Calculated properties

| crystal | symmetry | system | method | computed electronic band gap [eV] |
|---|---|---|---|---|
| Pt₃Ag₅ | P4/mmm | (110) slab, 7.9 Å thick film | HSE06 | 0.00 |
| TiNb₂Ge₆ | C222 | (001) slab, 13.5 Å thick film | HSE06 | 0.00 |
| Au3Cu2Zn3 | P-62m | (10-10) surface, 12.1 Å film | HSE06 | 0.00 |
| HfCu2Si2 | I4/mmm | - | HSE06 | 0.00 |